{"formula": "SrTiN2", "sg": "P4/nmm", "xc": "revTPSS", "net spin moment [Bohr magnetons per atom]": 0.00}
{"formula": "Sr4GeTe2", "sg": "Pbam", "xc": "r2SCAN+rVV10", "crystal density [g/cm3]": 4.22, "formation energy with respect to competing phases [meV per atom]": 69, "cohesive energy (E_coh) [eV per atom]": 3.79}
{"formula": "Ag4NaS10Tl5", "sg": "I-4, tetragonal", "xc": "r2SCAN+rVV10", "elastic shear modulus [GPa]": 11, "elastic modulus (E) [GPa]": 30}
{"formula": "HfLi17MnO36Ta17", "sg": "Cm, monoclinic", "xc": "r²SCAN", "remark": "the magnetic order is undecided", "largest atomic magnetic moment [Bohr magnetons]": 4.09, "magnetic polarization J [T]": 0.08, "energy advantage of parallel spin alignment over the best alternative arrangement [meV per magnetic atom]": 0.0}